DFT results

orthorhombic In2Ir (space group Fddd, no. 70), r²SCAN geometry, a < b < c setting
functional: LAK
ballistic conductance per area (across the (001) plane): 0.473 ×10¹⁵ S/m²
ballistic conductance per area (across the (100) plane): 0.591 ×10¹⁵ S/m²
ballistic conductance per area (across the (010) plane): 0.478 ×10¹⁵ S/m²
ballistic conductance per area (across the (110) plane): 0.555 ×10¹⁵ S/m²
ballistic conductance per area (across the (101) plane): 0.582 ×10¹⁵ S/m²
ballistic conductance per area (across the (011) plane): 0.482 ×10¹⁵ S/m²